Simulation summary

| Crystal | Theory | Remark | Adsorption energy at the step's foot, from the free atom (negative if bound) [eV] |
|---|---|---|---|
| isolated Bi atom adsorbed at the B-type ledge of Pd(111) (triangular microfacet geometry) | PBEsol | the same calculation in r2SCAN+rVV10 missed its lab check on metal adatoms; the program warned about an electronic state | -5.423 |
| isolated Al adatom at a close-packed step edge of Ir(100) | PBEsol | the same calculation in r2SCAN+rVV10 missed its lab check on metal adatoms | -6.193 |
| isolated Al adatom at a close-packed step edge of Rh(100) | r²SCAN+rVV10 | this method missed its lab check on metal adatoms; the program warned about an electronic state; the slab's magnetism may be an artefact | -5.977 |